DFT results

* MoFeP2 in P-3m1: GGA-PBE density 6.716 g/cm3, average nearest-neighbor distance 2.313 Å, a 3.271 Å, unit cell dimension c 5.705 Å, ⟨dNN⟩ (Fe site, 6-fold coordination) 2.256 Å